DFT results

compound; space group; method; result
Nb5B6; Cmmm, no. 65; DFT-r2SCAN; "plasma energy (a) 5.3 eV; plasma energy (b) 5.1 eV; plasma energy (c) 4.8 eV"
Sr3Al2Sn2; Immm; DFT-r2SCAN; "plasma energy 2.3 eV; root mean square Fermi speed 0.47 ×10⁶ m/s; states of both spins at Fermi level 0.30 per eV per atom; electron phonon coupling lambda 0.37; transport electron phonon coupling 0.38; phonon energy below which half of the transport coupling lies 13 meV"
W2C; P-31m; PBEsol+SOC; "plasma energy 4.5 eV; root mean square Fermi speed 0.41 ×10⁶ m/s; states of both spins at Fermi level 0.57 per eV per atom; electron phonon coupling lambda 0.93; transport electron phonon coupling 0.91; phonon energy below which half of the transport coupling lies 15 meV"
β1-NiZn; P4/mmm; DFT-r2SCAN; "plasma energy 6.5 eV; root mean square Fermi speed 0.83 ×10⁶ m/s; coupling weighted logarithmic mean phonon energy 17 meV; coupling weighted root mean square phonon energy 20 meV; lambda times mean square phonon energy 48 meV²; phonon energy below which half of lambda lies 18 meV"
ScTeS; Cmcm, no. 63; PBEsol+SOC; "plasma energy 4.0 eV; root mean square Fermi speed 0.67 ×10⁶ m/s; coupling weighted logarithmic mean phonon energy 14 meV; coupling weighted root mean square phonon energy 20 meV; lambda times mean square phonon energy 130 meV²; phonon energy below which half of lambda lies 16 meV"
CaRh2B2; Fddd, no. 70; DFT-r2SCAN; "plasma energy (a) 2.6 eV; plasma energy (b) 2.6 eV; plasma energy (c) 1.9 eV"
Sc4GeTe3; Cmmm, no. 65; PBEsol+SOC; "plasma energy (a) 3.2 eV; plasma energy (b) 3.3 eV; plasma energy (c) 3.7 eV"
TaNb2Sn; P42/mmc; DFT-r2SCAN; "plasma energy 3.6 eV; root mean square Fermi speed 0.28 ×10⁶ m/s; states of both spins at Fermi level 1.14 per eV per atom; electron phonon coupling lambda 1.40; transport electron phonon coupling 1.46; phonon energy below which half of the transport coupling lies 13 meV"
1T-rhodium ditelluride; P-3m1, no. 164; PBEsol+SOC; "plasma energy (a) 5.6 eV; plasma energy (c) 4.2 eV"
Fe4Al3; I4/mmm, no. 139; DFT-PBEsol; "plasma energy (carriers by spin, each) 1.9 eV; states at Fermi level (carriers by spin, each) 0.27 per eV per atom; electron phonon coupling lambda (carriers by spin, each) 0.39; transport electron phonon coupling (carriers by spin, each) 0.31"
Y4Rh7Sn6; Im-3m, no. 229; PBEsol+SOC; "plasma energy 2.8 eV; root mean square Fermi speed 0.32 ×10⁶ m/s; coupling weighted logarithmic mean phonon energy 14 meV; coupling weighted root mean square phonon energy 16 meV; lambda times mean square phonon energy 83 meV²; phonon energy below which half of lambda lies 14 meV"
MgCuAl2; Cmcm, no. 63; DFT-r2SCAN; "plasma energy 6.5 eV; root mean square Fermi speed 1.01 ×10⁶ m/s; states of both spins at Fermi level 0.26 per eV per atom; electron phonon coupling lambda 0.26; transport electron phonon coupling 0.24; phonon energy below which half of the transport coupling lies 29 meV"
Mg6Si2N; Fm-3m; DFT-r2SCAN; "plasma energy 3.4 eV; root mean square Fermi speed 0.45 ×10⁶ m/s; states of both spins at Fermi level 0.36 per eV per atom; electron phonon coupling lambda 0.45; transport electron phonon coupling 0.45; phonon energy below which half of the transport coupling lies 24 meV"
B2 YTl; -; DFT-r2SCAN; "plasma energy 4.3 eV; root mean square Fermi speed 0.53 ×10⁶ m/s; coupling weighted logarithmic mean phonon energy 8.1 meV; coupling weighted root mean square phonon energy 10 meV; lambda times mean square phonon energy 37 meV²; phonon energy below which half of lambda lies 7.3 meV"
SrAuIn3; I4mm, no. 107; PBEsol+SOC; "plasma energy 5.5 eV; root mean square Fermi speed 0.86 ×10⁶ m/s; states of both spins at Fermi level 0.40 per eV per atom; electron phonon coupling lambda 0.43; transport electron phonon coupling 0.42; phonon energy below which half of the transport coupling lies 8.3 meV"
Sc5Ge3S; P6_3/mcm, no. 193; DFT-r2SCAN; "plasma energy (a) 1.7 eV; plasma energy (c) 1.8 eV"